Computed values

According to LDA, Ba<sub>5</sub>Bi<sub>2</sub>OTe in P4/mmm has a conduction-band effective mass of 0.16 mₑ.

At the r2SCAN+D4 level, BiNS2Cl6 in Immm shows a conduction-band effective mass of 0.58 mₑ.

At the PBEsol level, Na2AlH5 in P4/mmm (+1.2% biaxial strain in the (110) plane) shows a conduction-band effective mass of 0.43 mₑ.

According to rVV10, ordered Ga<sub>0.5</sub>Al<sub>0.5</sub>Se<sub>0.875</sub>S<sub>0.125</sub> in P3m1 has a conduction-band effective mass of 0.17 mₑ.

According to HSE06+D3, C<sub>14</sub>H<sub>4</sub>Se<sub>12</sub> in P2<sub>1</sub> (at the lattice parameters of C<sub>14</sub>H<sub>4</sub>S<sub>12</sub>) has a conduction-band effective mass of 2.77 mₑ.

At the optPBE-vdW level, CsPbSb in P6<sub>3</sub>mc shows a conduction-band effective mass of 0.35 mₑ.

At the r2SCAN level, Sr<sub>3</sub>NiN<sub>2</sub>O in P4/mmm ((001) plane strained biaxially by +1.5%, remaining dimensions unchanged) (remark: doubtful) shows a conduction-band effective mass of 3.00 mₑ.

At the PBEsol level, Ga2Al5P7 in R3m (-1% uniaxial strain along [11-20]) (remark: doubtful) shows a conduction-band effective mass of 0.34 mₑ.

At the MS1 level, Tl<sub>4</sub>O<sub>5</sub>Te in I4/m shows a conduction-band effective mass of 0.35 mₑ.

At the mBEEF level, C<sub>14</sub>H<sub>8</sub>O<sub>2</sub> in P2<sub>1</sub>/c (remark: doubtful) shows a conduction-band effective mass of 2.81 mₑ.

At the SCC-DFTB+LJ (tight binding) level, C<sub>18</sub>H<sub>12</sub>N<sub>4</sub> in P-1 (1 GPa) (remark: doubtful) shows a conduction-band effective mass of 4.01 mₑ.

At the PBEsol level, Pb<sub>2</sub>Zn<sub>5</sub>S<sub>7</sub> in R3m (remark: doubtful: the gap is so narrow that the bands may be inverted) shows a conduction-band effective mass of 0.97 mₑ.

According to r2SCAN, NaAgTa<sub>2</sub>N<sub>4</sub> in P1 has a conduction-band effective mass of 0.59 mₑ.

At the r2SCAN+D3(BJ) level, C10H16N2Se2 in P-1 (at 1 GPa) (remark: doubtful) shows a conduction-band effective mass of 2.33 mₑ.

According to r2SCAN+D3(BJ), CaAu<sub>2</sub>GeS<sub>2</sub>Se<sub>2</sub> in C2 (+1.2% isotropic strain within the (100) plane) has a conduction-band effective mass of 0.32 mₑ.

According to r2SCAN, calcium silver copper arsenide (Ca₂AgCuAs₂) in P6̄m2 (remark: doubtful: the gap is so narrow that the bands may be inverted) has a conduction-band effective mass of 0.35 mₑ.

According to HLE17, K2PuCl6 in P-3m1 (remark: doubtful) has a conduction-band effective mass of 2.39 mₑ.

According to HSE06+D3, C2H9N4O4As in Cc (remark: doubtful) has a conduction-band effective mass of 2.41 mₑ.

According to vdW-DF-cx, CaPbTe<sub>2</sub> in P4/mmm has a conduction-band effective mass of 0.13 mₑ.

At the PBEsol level, fergusonite YNbO<sub>4</sub> in C2/c (remark: doubtful) shows a conduction-band effective mass of 1.33 mₑ.

According to BLYP, BaBiCuS<sub>2</sub>Se in Cmcm has a conduction-band effective mass of 0.31 mₑ.

At the r2SCAN level, LaLuO<sub>3</sub> in P3m1 ((11-20) plane strained biaxially by +1.6%, remaining dimensions unchanged) shows a conduction-band effective mass of 1.12 mₑ.

According to r2SCAN, K<sub>2</sub>CaBr<sub>4</sub> in I4/mmm (at the lattice parameters of Rb<sub>2</sub>CaBr<sub>4</sub>) has a conduction-band effective mass of 0.41 mₑ.

According to r2SCAN, alpha-quartz GeO<sub>2</sub> (uniaxial strain ∥ [0001]: -1%) has a conduction-band effective mass of 0.41 mₑ.

According to SCAN, Sr<sub>3</sub>Lu<sub>2</sub>O<sub>5</sub>Te in P4/mmm has a conduction-band effective mass of 0.38 mₑ.

According to PBEsol, BeZn3Se2Te2 in Pmm2 has a conduction-band effective mass of 0.12 mₑ.

According to PBEsol, LaTiNbO<sub>6</sub> in P-31c (remark: doubtful) has a conduction-band effective mass of 2.68 mₑ.

According to HSE06, monoclinic CsScH₂P₂O₈ in No. 14 (+3% [100] uniaxial strain) (remark: doubtful: the result may have an error that comes from the set-up or the analysis) has a conduction-band effective mass of 2.09 mₑ.

At the PBEsol level, KLiMoO4 in I-4 (remark: doubtful) shows a conduction-band effective mass of 3.44 mₑ.

According to AM05, Hf<sub>3</sub>Si<sub>3</sub>N<sub>8</sub> in R3 (+3% isotropic strain within the (0001) plane) (remark: doubtful) has a conduction-band effective mass of 0.87 mₑ.

According to r2SCAN, LaPb<sub>2</sub>TaO<sub>6</sub> in I4/m has a conduction-band effective mass of 0.36 mₑ.

At the LDA level, SrSbS<sub>4</sub> in P-1 shows a conduction-band effective mass of 0.45 mₑ.